Calculated properties

HSE06 gives Br on O's site in monoclinic HfO2 (P21/c) (on the O site with 3 Hf neighbours at a mean 2.08 Å, net spin 1 μB at charge +2 and 0 μB at charge +1) (remark: it has rearranged away from the named sites; one charge is never the lowest (negative U); such values missed their lab check) an effective phonon energy (charge +2, along the +2/+1 configuration coordinate) of 22 meV, a relaxation energy (charge +1, from the geometry of charge +2) of 1.44 eV, a Huang Rhys factor (charge +1, from the geometry of charge +2) of 53, an effective phonon energy (charge +1, along the +2/+1 configuration coordinate) of 23 meV and an emission width at 0 K (electron capture at charge +2) of 0.54 eV. r2SCAN gives the Mg-vacancy pair (Mg_{Si}–v_{N}) in β-Si3N4 (nitrogen site having 3 silicon neighbours, mean distance 1.73 Å, excess of spin-up over spin-down worth 1 μB at charge 0 and 0 μB at charge -1) (remark: one charge is never the lowest (negative U); such values missed their lab check) an effective phonon energy (charge 0, along the 0/-1 configuration coordinate) of 32 meV, a relaxation energy (charge -1, from the geometry of charge 0) of 1.50 eV, a Huang Rhys factor (charge -1, from the geometry of charge 0) of 32, an effective phonon energy (charge -1, along the 0/-1 configuration coordinate) of 42 meV and an emission width at 0 K (electron capture at charge 0) of 0.64 eV. r2SCAN gives a missing Ga atom (v_{Ga}) in CuAu-I ordered In0.5Ga0.5As (P-4m2) (spin magnetic moments of 1 and 0 μB in charge states -2 and -3, respectively) (remark: one charge would lose its carrier to a band; such values missed their lab check) an effective phonon energy (charge -2, along the -2/-3 configuration coordinate) of 9 meV, a relaxation energy (charge -3, from the geometry of charge -2) of 0.11 eV, a Huang Rhys factor (charge -3, from the geometry of charge -2) of 8.7 and an effective phonon energy (charge -3, along the -2/-3 configuration coordinate) of 12 meV. HSE06 gives interstitial O in bixbyite In2O3 (Ia-3) (net spin 0 μB at charge +2 and 1 μB at charge +1, in a metastable form at charge +2) (remark: one vibration describes it poorly; such values missed their lab check) an effective phonon energy (charge +2, along the +2/+1 configuration coordinate) of 55 meV and an effective phonon energy (charge +1, along the +2/+1 configuration coordinate) of 35 meV. r2SCAN predicts that antisite N on the Ga sublattice (N_{Ga}) in wurtzite GaN (spin magnetic moments of 1 and 0 μB in charge states +3 and +2, respectively) (remark: one charge would lose its carrier to a band; such values missed their lab check) has an effective phonon energy (charge +3, along the +3/+2 configuration coordinate) of 33 meV, a relaxation energy (charge +2, from the geometry of charge +3) of 0.63 eV, a Huang Rhys factor (charge +2, from the geometry of charge +3) of 15, an effective phonon energy (charge +2, along the +3/+2 configuration coordinate) of 36 meV and an emission width at 0 K (electron capture at charge +3) of 0.41 eV. r2SCAN predicts that the Mg-Sn pair (Mg_{Si}–Sn_{Si}) in alpha-quartz SiO2 (P3221) (spin magnetic moments of 1 and 0 μB in charge states +1 and 0, respectively) (remark: it has rearranged away from the named sites; the same atoms are lower as another defect; such values missed their lab check) has an effective phonon energy (charge +1, along the +1/0 configuration coordinate) of 25 meV, a relaxation energy (charge 0, from the geometry of charge +1) of 1.76 eV, a Huang Rhys factor (charge 0, from the geometry of charge +1) of 44, an effective phonon energy (charge 0, along the +1/0 configuration coordinate) of 34 meV and an emission width at 0 K (electron capture at charge +1) of 0.59 eV. r2SCAN gives the B-Ni pair (B_{Si}–Ni_{i}) in c-Si (spin magnetic moments of 1 and 0 μB in charge states 0 and -1, respectively) (remark: one vibration describes it poorly; such values missed their lab check) an effective phonon energy (charge 0, along the 0/-1 configuration coordinate) of 13 meV, a Huang Rhys factor (charge -1, from the geometry of charge 0) of 8.6, an effective phonon energy (charge -1, along the 0/-1 configuration coordinate) of 14 meV and an emission width at 0 K (electron capture at charge 0) of 0.04 eV. HSE06 gives the Li-vacancy pair (Li_{Zn}–v_{In}) in InGaZnO4 (P2/m) (ordered-cation cell, In site, coordination number 6 (O), d_avg = 2.19 Å, M = 2 μB (q = 0), M = 1 μB (q = -1)) (remark: the same atoms are lower as another defect; such values missed their lab check) an effective phonon energy (charge 0, along the 0/-1 configuration coordinate) of 27 meV, a relaxation energy (charge -1, from the geometry of charge 0) of 1.22 eV, a Huang Rhys factor (charge -1, from the geometry of charge 0) of 34, an effective phonon energy (charge -1, along the 0/-1 configuration coordinate) of 32 meV and an emission width at 0 K (electron capture at charge 0) of 0.50 eV.